At the DFT (r2SCAN) level, LaReN3 (R-3c) shows a magnetic moment per atom of 0.00 Bohr magnetons per atom.